Calculations on bcc Mo symmetric tilt Σ9 (221)/[1$\bar{1}$0] GB with Cl solute (on a Mo site at a distance of 1.6 Å from the grain boundary plane, 1 solute atom per 0.89 nm² of boundary) with r2SCAN (remark: this method missed its lab check; the solute relaxes over 1 Å off that site) yield a solute segregation energy, referenced to a substitutional site in bulk Mo (negative values favour segregation) of -2.17 eV.